Computed values

Crystal, Space group, Functional, Magnetic moment [μB/atom]
strontium rhodium iridium boride Sr2Rh3Ir2B4, "Fddd, no. 70", r2SCAN, 0.00